{"compound": "Ru2Al3", "space_group": "I4/mmm", "system": "Ge substituting for Ru, 1 in 10", "method": "HSE06 hybrid DFT", "substitutional energy [eV]": 3.07}
{"compound": "ordered Hf0.25Zr0.75Bi", "space_group": "Pmmn", "system": "point defect Na_Hf, 1 in 4", "method": "HSE06 hybrid DFT", "substitutional energy [eV]": 0.84}
{"compound": "ordered Rb0.5K0.5Br0.5I0.5", "space_group": "P4/mmm", "system": "point defect Se_I, 1 in 8", "method": "DFT-LDA", "remark": "doubtful: it includes the strain energy of another functional's geometry", "substitutional energy [eV]": 3.18}
{"compound": "Nb2O5", "space_group": "P-1", "system": "Ga substituting for Nb, 1 in 8", "method": "SevenNet-0 (machine-learned potential)", "substitutional energy [eV]": 6.47}